DFT results

With r²SCAN+rVV10, we obtain for tetragonal Hg<sub>2</sub>PbS<sub>2</sub>I<sub>2</sub> (P4/mbm, No. 127) an energy of formation of -0.45 eV/atom.

Calculations on triclinic C<sub>20</sub>H<sub>14</sub>N<sub>2</sub> (P-1, No. 2) with r²SCAN+rVV10 yield an energy of formation of 0.15 eV/atom.

Calculations on Sr2AuAl6Si4 (R-3m) with DFT (r2SCAN) yield an energy of formation of -0.39 eV/atom.

With DFT (r2SCAN), we obtain for orthorhombic Cd<sub>2</sub>Cs (Imma, No. 74) an energy of formation of -0.03 eV/atom.

With DFT (r2SCAN), we obtain for RbBe2RhF8 (R-3m) an energy of formation of -2.81 eV/atom.

Calculations on BaScF6 (R-3m) with DFT (r2SCAN) yield an energy of formation of -3.62 eV/atom.

With r²SCAN+rVV10, we obtain for orthorhombic TlKAsSe<sub>3</sub> (Pmmn, No. 59) an energy of formation of -0.56 eV/atom.

Calculations on YMg7 (P-6m2) with DFT (r2SCAN) yield an energy of formation of 0.00 eV/atom.

With r²SCAN+U, we obtain for triclinic Co<sub>3</sub>Cu<sub>3</sub>Te<sub>2</sub>O<sub>16</sub> (P1, No. 1) an energy of formation of -0.84 eV/atom.

Calculations on rhombohedral Cu<sub>4</sub>SiP<sub>10</sub> (R3m, No. 160) with DFT (r2SCAN) yield an energy of formation of -0.12 eV/atom.

Calculations on Li5Cr2V5O12 (P1) with r²SCAN+U yield an energy of formation of -2.39 eV/atom.

With DFT (r2SCAN), we obtain for Y2RuAuAl4 (Amm2) an energy of formation of -0.69 eV/atom.

Calculations on tetragonal YLa<sub>4</sub>N<sub>5</sub> (I4, No. 79) with DFT (r2SCAN) yield an energy of formation of -1.59 eV/atom.

Calculations on tetragonal Pd<sub>14</sub>ScY (P4/mmm, No. 123) with DFT (r2SCAN) yield an energy of formation of -0.43 eV/atom.

Calculations on orthorhombic VSbSe<sub>3</sub> (Pnma, No. 62) with r²SCAN+rVV10 yield an energy of formation of -0.66 eV/atom.

Calculations on CsGaGeSe3 (Cmcm) with r²SCAN+rVV10 yield an energy of formation of -0.79 eV/atom.

With r²SCAN+rVV10, we obtain for orthorhombic ZnSrBaSe<sub>3</sub> (Pnma, No. 62) an energy of formation of -1.85 eV/atom.

Calculations on KGdPo2 (R-3m) with r²SCAN+rVV10 yield an energy of formation of -1.36 eV/atom.

Calculations on MnIr3 (P63/mmc) with DFT (r2SCAN) yield an energy of formation of -0.20 eV/atom.

With DFT (r2SCAN), we obtain for orthorhombic Ni<sub>5</sub>LaGe<sub>2</sub> (Immm, No. 71) an energy of formation of -0.38 eV/atom.

Calculations on rhombohedral Y<sub>8</sub>AsP<sub>3</sub>Se<sub>4</sub> (R-3m, No. 166) with DFT (r2SCAN) yield an energy of formation of -2.03 eV/atom.

With r²SCAN+U, we obtain for triclinic CrCuF<sub>6</sub> (P-1, No. 2) an energy of formation of -2.36 eV/atom.

Calculations on Sillén-type BiBaO<sub>2</sub>Br (Cmcm, No. 63) with DFT (r2SCAN) yield an energy of formation of -2.15 eV/atom.

Calculations on BaSrSi4 (C2221) with DFT (r2SCAN) yield an energy of formation of -0.43 eV/atom.